ZrTe2, sheet, two layers, parallel, Te over Te by DFT-PBE -> workfunction 4.8 eV
Cr2S2Se, 2D form, bilayer, 180° twist, S on top of Cr by DFT (LDA) -> workfunction 5.2 eV
cobalt chloride (CoCl2), 2D form, 2L, parallel, top-layer Cl over bottom-layer Co by DFT (LDA) -> workfunction 6.2 eV
HfSTe, sheet, two layers, parallel, S over a hollow by PBE+D3(BJ) (remark: doubtful) -> workfunction 5.2 eV